Formula	Space group	Case	Theory	Remark	Result	experiment
V3Ba2O9	P21	-	optB86b-vdW	doubtful: it includes the strain energy of another functional's geometry	formation energy -2.92 eV/atom	-
ZnPd9Zr2	P4/mmm	Ti_Zr defect, 1 in 4	DFT (r2SCAN)	-	electronic DOS in a window of about ±0.4 eV centered on the Fermi energy 0.485 states/eV per atom	-
(101) ZnIr5Ta4 surface	P4/mmm	11.4 Å film	DFT-PBEsol	-	γ_surf 3.07 J/m^2	-
SnPb3S3Se	R3m	-	HISS+SOC	doubtful: the gap is so narrow that the bands may be inverted	hole eff. mass (directional harmonic avg.) 0.069 m_0	-
La2PtAl	R3m	-	DFT-PBEsol	without LO-TO splitting	maximum zone-center phonon frequency (no LO-TO splitting) 293 cm⁻¹	-
B5As3Sb2	C2	-	PET-MAD-S 1.6 (machine-learned potential)	-	minimum optical phonon frequency ω_min at the Γ point (imaginary modes negative) 155.8 cm⁻¹	-
Zn3Zr	P63/mmc	-	DFT-PBEsol	-	formation energy -0.31 eV/atom	-
InAu3CuSb	R3m	-	DFT (r2SCAN)	-	electronic DOS in a window of about ±0.4 eV centered on the Fermi energy 0.291 states/eV per atom	-
NbTa2N3	P63/mmc	neutral B_i defect, 48-atom cell	hybrid DFT (HSE06)	-	electronic DOS in a window of about ±0.4 eV centered on the Fermi energy 0.238 states/eV per atom	-
Pd9VNb2	P4/mmm	W_Nb defect, 1 in 4	DFT-PBEsol	-	electronic DOS in a window of about ±0.4 eV centered on the Fermi energy 0.976 states/eV per atom; spin polarization ratio near the Fermi energy 48.23 %; net spin magnetic moment per cell 7.094 Bohr magnetons; maximum local spin moment 2.117 Bohr magnetons	-
CuAuRh2Mg4	R-3m	neutral Va_Mg defect (14-fold site), 32-atom cell, from the pure elements	MACE-MPA-0 (machine-learned potential)	-	defect formation enthalpy ΔHf 2.44 eV	-
Ir2MnHf	Pmmm	-	DFT (r2SCAN)	-	electronic DOS in a window of about ±0.4 eV centered on the Fermi energy 0.323 states/eV per atom; maximum local spin moment 3.968 Bohr magnetons	-
Co4Ir8MoTa3	Cm	-	DFT (r2SCAN)	-	formation energy -0.42 eV/atom	-
Fr3FeF6	Fm-3m	-	DFT-PBEsol	-	maximum local spin moment 4.040 Bohr magnetons	-
(010) SnAg2Se2Te surface	Cmc21	3.8 Å film	DFT (r2SCAN)	-	electron affinity 4.12 eV	-
Au4In3Sn3Sb2	Cm	neutral Au vacancy (next to 5 In and 3 Sb), 36-atom cell	DFT (r2SCAN)	-	electronic DOS in a window of about ±0.4 eV centered on the Fermi energy 0.400 states/eV per atom	-
AgNa2Cl3	I4/mmm	-	LAK	doubtful: it includes the strain energy of another functional's geometry	formation energy -1.74 eV/atom	-
In2Cu	I41/acd	neutral Va_In defect (11-fold site), 24-atom cell	DFT (r2SCAN)	-	avg. 1NN radial relaxation around the defect (+ outward, − inward) -0.023 Å; maximum host-atom displacement Δr_max 0.230 Å	-
Zr5HfS2Se10	P1	-	rev-vdW-DF2	-	excess enthalpy over a mechanical mixture of P31m Zr3SSe5 and P31m Hf3SSe5 0.237 meV/atom	-
ZrHf2GeO8	I-42m	neutral F_i defect, 24-atom cell	DFT (r2SCAN)	-	maximum host-atom displacement Δr_max 0.342 Å	-
ferroelectric LiNbO3	R3c	H substituting for O, 1 in 24	DFT-PBEsol	doubtful	theoretical widest band gap in the vicinity of the Fermi level 2.924 eV	undoped LiNbO3 (R3c): band gap 4.0 eV (approximate value)
LiHAlPO5	P-1	neutral Li_Al defect (site 1 of 2), 36-atom cell, from the pure elements	MACE-MPA-0 (machine-learned potential)	-	defect formation enthalpy ΔHf 6.70 eV	-
Rb2SeCl6	Fm-3m	neutral Cl_Se defect, 36-atom cell	r2SCAN+rVV10	-	net spin magnetic moment per cell 1 Bohr magnetons; maximum local spin moment 0.362 Bohr magnetons	-
(010) Pd4Te surface	Fdd2	9.9 Å film	DFT-PBEsol	-	γ_surf 1.36 J/m^2	-
TiSnBa2O6	Fm-3m	neutral Sn_Ti defect, 40-atom cell, from the pure elements	AM05	doubtful: it includes the strain energy of another functional's geometry	defect formation enthalpy ΔHf 4.76 eV	-
(11-20) ordered InP0.25Sb0.75 surface	R3m	9.0 Å film	r2SCAN+D3(BJ)	doubtful: it includes the strain energy of another functional's geometry	γ_surf 0.53 J/m^2	-
Mn3Ta2Hf	P4/mmm	-	MACE-MPA-0 (machine-learned potential)	-	Hill-averaged shear modulus GH 108.3 GPa; Young's modulus (Voigt–Reuss–Hill average) 279.5 GPa; C11 404.2 GPa; C12 136.3 GPa; C13 133.5 GPa; C33 389.7 GPa	-
Ga3Pb3Ge2SbO14	P321	neutral Sb_Ga defect, 46-atom cell, from the pure elements	SevenNet-0 (machine-learned potential)	-	defect formation enthalpy ΔHf 2.51 eV	-
Cd7Se6Te	R3m	neutral Va_Cd defect (site 7 of 7), 42-atom cell, from the pure elements	hybrid DFT (HSE06)	doubtful: it includes the strain energy of another functional's geometry	defect formation enthalpy ΔHf 4.45 eV	-
Cu8Ba4Te3Se5	Pm	-	hybrid DFT (HSE06)	doubtful: it includes the strain energy of another functional's geometry	excess enthalpy over a mechanical mixture of Pnma BaCu2Te2 and Pnma BaCu2Se2 20.31 meV/atom	-
MoRu6Al5	Immm	-	vdW-DF3-opt2	doubtful: it includes the strain energy of another functional's geometry	formation energy -0.57 eV/atom	-
(100) Y2Sb surface	P4/nmm	11.0 Å film	DFT (LDA)	-	electronic DOS in a window of about ±0.2 eV centered on the Fermi energy 1.143 states/eV per atom	-